Computed values

HLE16 run on trigonal ScAl₅N₆ (P31m, trigonal) finished: mh* (harmonic average over directions) = 1.908 mₑ
r²SCAN run on NbMo₂Se₄Te₂, Cr substituting for Mo (next to 6 Se) in a sheet, 1/6 substitution (remark: doubtful: the cells may differ in a second way, such as a distortion that only some of them made, so their differences needn't come from the stated change) finished: substitutional energy = 0.9 eV
GGA-PBEsol run on orthorhombic Cs₂CuAgO₂ (Fmmm, orthorhombic) (remark: doubtful) finished: mh* (harmonic average over directions) = 3.023 mₑ
HSE06 run on B19 MoRh, (001) slab, thickness t = 9.6 Å finished: E_vac − EF = 4.8 eV
LDA run on rhombohedral CdSnAsSb (R3m, rhombohedral), Li substituting for Cd, 1/7 substitution finished: density of states N(E) averaged over approximately EF ± 0.4 eV = 0.219 states/eV per atom
HISS+SOC run on tetragonal LaIr₂SnSb (P4/nmm, tetragonal) finished: calculated band gap Eg = 0.0 eV
HISS run on monoclinic Pb₄S₃ (C2/m, monoclinic) finished: density of states N(E) averaged over approximately EF ± 0.4 eV = 0.270 states/eV per atom
HSE06 run on tetragonal BaAgBi (P4/nmm, tetragonal), (100) slab, thickness t = 7.5 Å finished: E_vac − E_VBM = 3.6 eV
GGA-PBEsol run on monoclinic In₃AlGa₂P₆ (Cm, monoclinic) (remark: doubtful) finished: mean high-frequency relative permittivity = 10.55, directionally averaged long-wavelength refractive index = 3.248
PET-OMat-S (machine-learned potential) run on monoclinic Cu₂SiSe₃ (Cc, monoclinic), (010) slab, thickness t = 17.4 Å finished: surface energy γ = 0.3 J m-2
GGA-PBEsol run on anti-CdI2-type dititanium oxide, S substituting for O, 1/9 substitution finished: substitutional energy = 3.8 eV
HSE06 run on orthorhombic V₃Cu (Cmmm, orthorhombic), (010) slab, thickness t = 9.7 Å (remark: doubtful: it includes the strain energy of another functional's geometry) finished: surface energy γ = 2.4 J m-2
GGA-PBEsol run on monoclinic Ca₂Ni₂Ge (C2/c, monoclinic) finished: θD from elastic constants = 330.7 K
r²SCAN run on tetragonal Nb₅Pd₄As₄ (I4/m, tetragonal), (110) slab, thickness t = 14.8 Å finished: surface energy γ = 1.4 J m-2
HSE06+D3(BJ) run on orthorhombic scandium oxybromide (ScOBr) (Pmmn, orthorhombic), two-dimensional crystal, thickness 1 layer finished: E_vac − E_VBM = 8.1 eV
PET-OMat-S (machine-learned potential) run on Ti4Co16Cu3Ni (P-43m) finished: compression modulus = 163 GPa
AM05 run on Cu4ZnCdGe2Se8 (Amm2) finished: atomic volume = 22 Å3/atom
r²SCAN+rVV10 run on cubic HfRhNiSn (F-43m, cubic) finished: density of states N(E) averaged over approximately EF ± 0.2 eV = 0.625 states/eV per atom, average vF = 3.558 10⁵ m/s
r²SCAN run on HgTeSe₂, S substituting for Se in a sheet, 1/24 substitution finished: E_vac − E_VBM = 5.7 eV
LDA+U run on Rh2O3(II)-type alumina, Ni substituting for Al, 1/16 substitution finished: total magnetic moment per cell = 1 μ_B, max. atomic spin moment ms = 0.877 μ_B
r²SCAN run on cubic TaFe₄In (F-43m, cubic), neutral Fe on the Ta site, 24-atom simulation cell finished: density of states N(E) averaged over approximately EF ± 0.4 eV = 0.727 states/eV per atom, spin polarisation in the vicinity of the Fermi level = -28.10 %, total magnetic moment per cell = 37.33 μ_B, max. atomic spin moment ms = 3.070 μ_B
v2-sregTM run on CrV2S4 (P-1) finished: density of states N(E) averaged over approximately EF ± 0.4 eV = 0.485 states/eV per atom, max. atomic spin moment ms = 2.470 μ_B
GGA-PBEsol run on hexagonal Ti₄AlSnC₂ (P-6m2, hexagonal), neutral Ti on the Sn site, 32-atom simulation cell finished: density of states N(E) averaged over approximately EF ± 0.4 eV = 0.560 states/eV per atom
GGA-PBEsol run on InGa3P2As2 (Cm), (010) surface, 6.0 Å film finished: surface energy γ = 0.8 J m-2
HSE06 run on beta-CuCNS (R3m), Al substituting for Cu, 1 in 8 finished: calculated largest spacing between adjacent energy levels near the Fermi level = 1.272 eV, calculated energy separation between the highest filled and lowest empty states = 1.272 eV [experiment: CuCNS (β, R3m): optical gap 3.6 eV (p-type, absorption edge at 345 nm, diffuse reflectance)]
HSE06 run on Ga2AlSb3 (P63mc), (10-10) surface, 7.5 Å film finished: calculated band gap Eg = 1.2 eV
rVV10 run on 6R-tantalum disulfide (R3m, rhombohedral), Te substituting for Ta (site 2 of 2), 1/8 substitution finished: substitutional energy = 4.7 eV
optPBE-vdW run on tetragonal TiNi₂Si₃ (I4/mmm, tetragonal), (101) slab, thickness t = 7.3 Å (remark: doubtful: it includes the strain energy of another functional's geometry) finished: surface energy γ = 1.9 J m-2
HSE06 run on Cu2CdSnSSe3 (Cm), Te substituting for Se (site 2 of 2), 1 in 12 finished: calculated energy separation between the highest filled and lowest empty states = 0.772 eV
EAM (force field) run on monoclinic PdFe₅Pt (Cm, monoclinic) finished: compression modulus = 207 GPa
LDA run on Na2TiTeO6 (R-3), (11-20) surface, 10.8 Å film finished: electron affinity χ = 4.8 eV
r²SCAN run on orthorhombic MnFe₂Co (Pmm2, orthorhombic) finished: magnetization M = 2.7 Bohr magnetons per atom